Simulation summary

Q: What does HSE06 give for TiTaO4 (Cmm2)?
A: The DOS within ~0.4 eV of EF is 0.006 states/eV per atom and the largest atomic spin magnetic moment is 0.730 μ_B.

Q: What does optB88-vdW give for orthorhombic MoWRu4Ni4 (Amm2, orthorhombic)?
A: The average volume per atom is 13.2 A^3/atom.

Q: What does MACE-MPA-0 (machine-learned potential) give for Ba3Pt7Ga2 (C2/m)?
A: The bulk modulus is 98 GPa.

Task: estimate the LAK result for trigonal Ag2IrF6 (P-31m, trigonal) (remark: doubtful: it includes the strain energy of another functional's geometry).
Answer: formation enthalpy -1.70 eV per atom